Ge–O bond breaking by HF(aq) in the oxide of SiGe modeled as a Ge(OH)3-OSiH3 cluster, 2 extra explicit H2O, [etchant] = 1 M, associative pathway by ωB97M-V/C-PCM//B3LYP-D4 (remark: this method missed its lab check) -> complexation free energy at 25 °C (reactant complex minus separated reactants) 30.0 kJ/mol, Gibbs free energy difference ΔG at 25 °C of transition state 1 (Ge-F formation accompanied by H transfer) with respect to the sum of the isolated reactants 37.3 kJ/mol, relative Gibbs energy of intermediate 1 (adduct, 25 °C, separated reactants = 0) 34.9 kJ/mol, Gibbs free energy of the second intermediate (adduct) relative to the separated reactants at 25 °C 19.2 kJ/mol, G(TS3, Ge-O breaking) − ΣG(isolated reactants) at 25 °C 23.6 kJ/mol, relative free energy of the product complex (PC) at 25 °C, with the sum of the isolated reactants set to zero 28.2 kJ/mol
aqueous cleavage of the Si-O bond of Si(CH2CH2CF3)(CH3)2-OSiH3 (a cluster model of a silylated oxide or low-k film) by F⁻, 3 extra explicit H2O, [etchant] = 1 M, associative pathway by r2SCAN-D4/SMD//B3LYP-D4 (remark: this method missed its lab check) -> complexation free energy at 25 °C (reactant complex minus separated reactants) 34.7 kJ/mol, Gibbs energy of activation Δ‡G for TS1 measured from the isolated reactants (formation of the Si-F bond, 25 °C) 87.4 kJ/mol, ΔG(separated reactants → intermediate adduct) at 25 °C 78.6 kJ/mol, ΔG of TS2 vs. separated reactants (Si–O cleavage, 25 °C) 79.9 kJ/mol, relative free energy of the product complex (PC) at 25 °C, with the sum of the isolated reactants set to zero 49.0 kJ/mol
Ge–H bond cleavage in the germanium cluster model GeH2(GeH3)-H by NH2O⁻ in aqueous solution, 3 extra explicit H2O, [etchant] = 1 M, associative pathway by ωB97M-V/C-PCM//B3LYP-D4 (remark: this method missed its lab check) -> complexation free energy at 25 °C (reactant complex minus separated reactants) 35.9 kJ/mol, Gibbs free energy difference ΔG at 25 °C of transition state 1 (Ge-O formation accompanied by H transfer) with respect to the sum of the isolated reactants 81.3 kJ/mol, relative Gibbs energy of intermediate 1 (adduct, 25 °C, separated reactants = 0) 77.7 kJ/mol, second-intermediate free energy referenced to the free reactants (bond broken, entering group bonded to the centre, 25 °C) 111.4 kJ/mol, G(TS3, H transfer) − G(isolated reactants) at 25 °C 123.0 kJ/mol, relative free energy of the product complex (PC) at 25 °C, with the sum of the isolated reactants set to zero 18.1 kJ/mol
reaction of aqueous HF2⁻ with Si(SiH3)3-Cl (a cluster model of Si after halogen etching) that breaks the Si-Cl bond, 4 extra explicit H2O, [etchant] = 1 M, associative pathway by r2SCAN-D4/SMD//B3LYP-D4 (remark: this method missed its lab check) -> complexation free energy at 25 °C (reactant complex minus separated reactants) 20.1 kJ/mol, ΔG(separated reactants → intermediate adduct) at 25 °C -8.2 kJ/mol, relative free energy of the product complex (PC) at 25 °C, with the sum of the isolated reactants set to zero -20.1 kJ/mol
TiF3-NH2 + OH⁻ reaction in water (Ti–N cleavage, cluster model of an oxidized Ti nitride surface), hydrolysis reaction, 3 additional explicit waters, etchant concentration 1 mol/L by ωB97M-V/C-PCM//B3LYP-D4 (remark: this method missed its lab check; includes the metal's uptake of water; the metal may hold too few waters) -> complexation free energy at 25 °C (reactant complex minus separated reactants) -162.4 kJ/mol, relative Gibbs free energy of the Ti–N cleavage TS at 25 °C (separated reactants = 0) -139.8 kJ/mol, relative free energy of the product complex (PC) at 25 °C, with the sum of the isolated reactants set to zero -152.7 kJ/mol
Si-H bond oxidation by H2O2 in water (SiGe cluster model SiH(GeH3)(OH)-H), 3 additional explicit water molecules, 1 M etchant, stepwise oxidation by ωB97M-V/SMD//B3LYP-D4 (remark: this method missed its lab check) -> complexation free energy at 25 °C (reactant complex minus separated reactants) 23.8 kJ/mol, ΔG(separated reactants → intermediate adduct) at 25 °C 80.7 kJ/mol, ΔG(TS2) vs. separated reactants (O–H formation, Si–H and O–O scission, H transfer, 25 °C) 127.3 kJ/mol, relative free energy of the product complex (PC) at 25 °C, with the sum of the isolated reactants set to zero -428.0 kJ/mol
the aqueous cleavage of the Si-Si bond of Si(SiH3)(OH)2-SiH3 (a cluster model of silicon) by HF with HCl, 3 further explicit waters, etchant at 1 mol/L, its parts already together, associative path by ωB97M-V/C-PCM//B3LYP-D4 (remark: this method missed its lab check) -> complexation free energy at 25 °C (reactant complex minus separated reactants) 15.9 kJ/mol
wet chemical oxidation of the Si-Si bond in silicon (cluster model Si(SiH3)2F-SiH3) by aqueous ClO⁻, 3 additional explicit water molecules, 1 M etchant, stepwise oxidation by DLPNO-CCSD(T)/CBS//B3LYP-D4 plus ωB97M-V/SMD solvation (remark: this method missed its lab check) -> complexation free energy at 25 °C (reactant complex minus separated reactants) 42.4 kJ/mol, ΔG(separated reactants → intermediate adduct) at 25 °C 9.4 kJ/mol, Gibbs energy of the second transition state relative to the separated reactants (Si-O forms, Si-Si breaks and O-Cl breaks, 25 °C) 36.2 kJ/mol, relative free energy of the product complex (PC) at 25 °C, with the sum of the isolated reactants set to zero -485.7 kJ/mol